Calculated properties

Within LDA, a Ga substitutional on Zn (Ga_{Zn}) in ordered Hg₀.₅Zn₀.₅Te (P6₃mc, hexagonal) (1 in 8) (remark: doubtful) is found to have a total spin magnetic moment of the cell of 0.000 μB and a maximum local spin moment of 0.000 μB.

A Ni substitutional on Cu (Ni_{Cu}) in alpha-CuInSe₂ (25% Ni) was studied in PBEsol (remark: doubtful: the moment doesn't fit the electron count, so bands are partly filled on this k-mesh), where its total spin magnetic moment of the cell equals 0.833 μB and its maximum local spin moment equals 0.524 μB.

A Ga substitutional on Zn (Ga_{Zn}) in Cs₂ZnPo₂ (C2/c, monoclinic) (1 in 6) was studied in r2SCAN, where its total spin magnetic moment of the cell equals 1 μB and its maximum local spin moment equals 0.177 μB.

Within r2SCAN+D3(BJ)-ATM, a Sn substitutional on As (Sn_{As}) (site 2 of 2) in In₇P₃As₄ (R3, rhombohedral) (1 in 8) (remark: doubtful) is found to have a total spin magnetic moment of the cell of 0.250 μB and a maximum local spin moment of 0.041 μB.